Computed values

## glassy InGaZnO4, O atom (bonded to 1 In, 2 Ga and 1 Zn at 1.83 to 2.26 Å), defect-free, melt-quenched sample 7
DFT (r2SCAN) results
remark: such values missed their lab check; a learned potential made the glass
¹⁷O QCC (C_Q): -2.45 MHz
η (EFG): 0.40

## clean Si(001) 2×1, reaction SiH2Cl2(g) → SiHCl2* + H* (dissociative adsorption) at facing atoms of two dimer rows (bare Si and bare Si), 2.36 nm² supercell
rev-vdW-DF2//r2SCAN+rVV10 results
remark: r2SCAN+rVV10 missed its lab check on barriers; a state with two lone dangling bonds may have a lower, spin-polarized form
activation barrier relative to the adsorbed state: 0.07 eV
TS energy vs. separated reactants: -0.29 eV
E_a,rev: 1.49 eV
maximum uphill energy along the reaction pathway, from any state to any later one: 0.07 eV

## Ni3Si (Pm-3m), O migration by the interstitial mechanism
r2SCAN+rVV10 on rescaled r2SCAN geometries results
remark: not checked against measurements
classical energy barrier to three-dimensional migration (no ZPE): 0.94 eV
E_m for 3D diffusion (incl. r2SCAN ZPE): 0.87 eV

## surface reaction cyclo[CH(SiCl)CHCHCHCH]* → (C5H5)* + SiCl* over the Co/Si-terminated (110) plane of CoSi2
harmonic transition-state theory on rev-vdW-DF2 results
remark: this method missed its lab check on barriers
log10 of the forward rate coefficient in s⁻¹ at 200 °C: 6.3
log10 of the forward rate coefficient in s⁻¹ at 300 °C: 7.7
log10 of the forward rate coefficient in s⁻¹ at 400 °C: 8.7
log10 of the reverse rate constant in s⁻¹ at 300 °C, per site at unit coverages: 4.2

## hexagonal La2O3 (P-3m1), lead at the lanthanum position (Pb_{La})
DD-RSH-CAM results
d_min(Pb–O), q = +1: 2.17 Å
off-center distance of the Pb dopant, charge state +1: 0.24 Å
d_min(Pb–O), q = -1: 2.36 Å
off-center distance of the Pb dopant, charge state -1: 0.08 Å

## an O vacancy with added NH near the interface of amorphous HfO2 on amorphous In2O3, 6.5 Å into the amorphous In2O3 from interface 1
hybrid DFT (HSE06) results
remark: one site in one model; a lower structure may be missing; the passivant doesn't stay bonded at the defect; not checked against measurements
E_bind (>0 = bound) relative to free NH•, charge +2 before and after: 2.59 eV
binding energy relative to an isolated NH radical (positive if bound) with the Fermi level at the valence band maximum of amorphous In2O3: 2.59 eV
NH binding energy E_b (vs. free radical, positive = bound, E_F at a-In2O3 midgap): 2.59 eV

## regular Ge–Ge bond near the Ge(001)/GeO2 interface, 1.1 Å into the Ge from interface 1, total charge 0, reaction: Ge-Ge + H2 → Ge-H + H-Ge
hybrid DFT (HSE06) results
remark: one path at one site in one model; the reactants have a lower arrangement; not checked against measurements
initial-state energy relative to the isolated neutral site and gas-phase H2: 0.76 eV

## methyl-terminated amorphous SiO2 with residual OH (2.8 Si-CH3 and 1.4 OH per nm²), a model of SiOCH, reaction Ru(dmbd)(CO)3 → Ru(dmbd)(CO)2* + CO (Ru(dmbd)(CO)3 = tricarbonyl(2,3-dimethylbutadiene)ruthenium) at a full inhibitor layer of bis(dimethylamino)dimethylsilane (bound by SiMe2(NMe2)2 + H* → SiC4H12N* + C2H7N; 0.7 per nm²), 1.45 nm² supercell, gas pressure 10 Pa
transition-state theory on r2SCAN+rVV10 results
remark: not checked against measurements; from a constrained structure, not a true saddle; one patch of a glass that a learned potential made; the constraint may raise the top; the slab may have a lower form; the true top may be higher; with estimated vibrations
base-10 logarithm of the Arrhenius A factor for reaction from the adsorbed precursor state in s⁻¹ at 250 °C: 13.0
base-10 logarithm of the unimolecular rate constant from the adsorbed state in s⁻¹ at 250 °C: -14.5

## AsGa (F-43m), Bi_As at the (111) CTB, rotation twin, q = 0
r2SCAN (VASP) results
remark: not checked against measurements
E_seg at the site nearest the fault plane, negative for binding: -0.030 eV

## P at the (11-22)[1-100] symmetric tilt grain boundary of hcp Ru, A = 0.95 nm² per solute
DFT (r2SCAN) results
remark: only its sign was checked against measurements; the host has moments that may be an artifact
Rice-Wang change in work of separation per solute atom, solute left in its as-cleaved position (negative if embrittling): -2.24 eV
change in the Griffith work of interfacial separation due to the solute (solute left at the site where cleavage finds it): -0.38 J m⁻²

## otherwise H-terminated 4H-SiC(0001) with bilayer steps, reaction SiH2Cl* + H* → SiH2* + HCl(g) (elimination from an adsorbed fragment; the group's Cl leaves with the other site's H, and its Si atom bonds to that site) at an atom of a step's edge and a top atom bonded to it (C-SiH2Cl and Si-H), 2.62 nm² supercell
ωB97M-V//r2SCAN+rVV10 results
remark: not checked against measurements
desorption energy E_des (gaseous product): 0.18 eV

## clean silicon (001) 2×1 surface with one antimony atom just beneath the site, reaction PH3(g) → PH2* + H* (dissociative adsorption) at the two atoms of one dimer (bare Si and bare Si), 2.36 nm² supercell
r2SCAN+rVV10 results
remark: not checked against measurements
adsorption energy prior to reaction, negative for binding: -1.32 eV
E(product) − E(separated reactants): -2.22 eV

## amorphous In-Ga oxide (In:Ga = 3:1), O atom (bonded to 4 In; 3.74 Å from the defect) at an O vacancy holding one H (charge +1; as H on metal; the missing O was bonded to 1 In and 2 Ga; nearest metals Ga at 1.7 Å, In at 2.2 Å, Ga at 2.4 Å, Ga at 2.7 Å and Ga at 3.5 Å)
DFT (r2SCAN) results
remark: not checked against measurements; a learned potential made the glass; without the cell's charged background, about 0.2 eV higher per unit of positive charge; with the core hole its sign may differ
O 1s binding energy shift without final-state effects, relative to the O average in the defect-free film: -0.20 eV
initial-state contribution to the O 1s binding energy shift, referenced to the same atom with no defect present: 0.09 eV

## monoclinic HfO2, yttrium-vacancy pair (Y_{Hf}–V_{O}), charge 0, spin 1/2, on the O site with 3 Hf at a mean 2.08 Å, about C1 symmetry, nucleus: Hf with 6 O at 2.03 to 2.22 Å, with the most spin
hybrid DFT (HSE06) results
∫(ρ↑ − ρ↓) dV over the atom's Voronoi cell: 0.292 electrons
N_s↑ − N_s↓ in the atom's PAW sphere: 0.005 electrons
N_p↑ − N_p↓ in the atom's PAW sphere: 0.009 electrons
integrated d spin density inside the atomic PAW sphere: 0.112 electrons

## gas-phase dissociative ionization e⁻ + Ir(acac)(CO)2 → Ir(acac)(CO) + CO⁺ + 2 e⁻, acac: acetylacetonato
ωB97M-V//ωB97X-D3(BJ) results
remark: not checked against measurements
minimum energy thermochemically required for the reaction at 0 K: 17.03 eV

## clean Si(001)-2×1 terminated by a monolayer of Ge, reaction GeH4(g) → GeH3* + H* (dissociative adsorption) at the two atoms of one dimer (bare Ge and bare Ge), 2.36 nm² supercell
transition-state theory on RPBE//r2SCAN+rVV10 results
remark: r2SCAN+rVV10 missed its lab check on barriers
base-10 logarithm of the per-site rate (s⁻¹, per free site) of barrier crossing from the gas at 1 Torr and 400 °C: -2.9
base-10 logarithm of the per-site rate (s⁻¹, per free site) of barrier crossing from the gas at 1 Torr and 600 °C: -1.4
base-10 logarithm of the per-site rate (s⁻¹, per free site) of barrier crossing from the gas at 1 Torr and 800 °C: -0.5
base-10 logarithm of the per-site rate (s⁻¹, per free site) of barrier crossing from the gas at 1 Torr and 1000 °C: 0.2

## amorphous Ga-Zn-O with Ga:Zn = 1:2, O vacancy (charge +1; the missing O was bonded to 1 Ga and 2 Zn; nearest metals Zn at 1.4 Å, Ga at 1.8 Å, Zn at 3.0 Å, Zn at 3.3 Å and Ga at 3.4 Å)
hybrid DFT (HSE06) results
remark: not checked against measurements; a learned potential made the glass
energy above the average of the two neighbouring charge states (positive values indicate a form that is never stable): 0.59 eV

## gas-phase reaction YCp2(iBu) → YCp2 + iBu
r2SCAN-D4//PBE0-D3(BJ) results
remark: not checked against measurements
bond dissociation energy at 298 K (as an enthalpy): 267.8 kJ mol⁻¹

## HfO4Zr (Pc), titanium at the hafnium position (Ti_{Hf}), polar orthorhombic phase, Hf and Zr in alternate (001) planes, charge -1, spin 1/2, about C1 symmetry, nucleus: Zr with 7 O at 2.05 to 2.25 Å, 3.42 Å from the atom with the most spin
hybrid DFT (HSE06) results
remark: not checked against measurements
e²qQ/h (⁹¹Zr): -15.8 MHz
quadrupole asymmetry parameter: 0.83

## Ni(CH2CHCH2)(CH2CCH2)* dissociation into Ni(CH2CHCH2)* and CH2CCH2* on the NiSi2(111) surface
non-spin-polarized r2SCAN+rVV10//rev-vdW-DF2 results
remark: the same calculation in rev-vdW-DF2 missed its lab check; these minima needn't be the lowest
forward barrier height from the neighboring reactant-side minimum to the saddle point: 0.028 eV
transition-state energy relative to the local minimum just after it on the reaction path: 1.098 eV

## Cr(PF3)3 → Cr(PF3)2 + PF3 (gas phase)
B2GP-PLYP-D3(BJ)//ωB97X-D3(BJ) results
remark: not checked against measurements; a ground state's spin is unsure; spin-contaminated
BDE at 0 K: 1.22 eV

## an N dangling bond (backed by two Si) near the interface of Si4O5N2 on Si(001), 4.6 Å into the amorphous Si4O5N2 from interface 2, total charge 0, reaction: N• + H2 → N-H + H
DFT (r2SCAN) results
remark: one path at one site in one model; only H's modes are counted; not checked against measurements
ZPE correction to E_a,fwd with ordinary hydrogen (protium): -0.091 eV
ZPE correction to the forward barrier (D): -0.064 eV
zero-point correction to the reverse barrier with hydrogen: -0.035 eV
ZPE correction to the reverse activation energy (D): -0.025 eV
reaction ZPE change, products minus reactants, with ¹H: -0.056 eV
reaction ZPE change, products minus reactants, with D: -0.039 eV

## clean AlAs(110), reaction Bi (adatom) + As (top layer) → Bi (top layer) + As (adatom) (an adatom's exchange into the top layer), 1.36 nm² cell
rev-vdW-DF2//r2SCAN+rVV10 results
remark: not checked against measurements
E_rxn: 0.89 eV

## gaseous Ir(MeCp)(CO), name: carbonyl(methylcyclopentadienyl)iridium
PBE0-D3(BJ)//ωB97X-D3(BJ) results
remark: not checked against measurements; a ground state's spin is unsure
ionisation energy (vertical): 6.99 eV
AIE: 6.74 eV
EA_vert: 1.19 eV
electron affinity E(optimized neutral) − E(optimized anion): 1.51 eV